DFT (PBE) gives ordered Mg0.5Zn0.5O [#156] (biaxial ε∥ = +2.4%, (0001) plane) (remark: without LO-TO splitting) a highest-frequency Γ mode without LO–TO splitting of 496 cm⁻¹.
PBE0 predicts that V2InTlO6 [#148] (ordered, space group R-3, 0% unlike pairs) (remark: doubtful: it includes the strain energy of another functional's geometry) has a relative energy E_rel (reference: R3 ordering) of 18.44 meV/atom.
SevenNet-l3i5 (machine-learned potential) predicts that SnGeSi2O8 [#6] (biaxial ε∥ = -1.5%, (100) plane) has a mean atomic volume of 9.3 Å3/atom.
DFT (PBEsol) gives SnSi2Ge3 [#21] (biaxial ε∥ = +1%, (001) plane) a lattice constant a of 5.786 Å, a lattice parameter b of 17.35 Å, a lattice constant c of 5.695 Å, a crystallographic density Dx of 4.564 g/cc, an average nearest-neighbor distance ⟨dNN⟩ of 2.461 Å and a minimum distance from Ge to its nearest neighbors of 2.428 Å.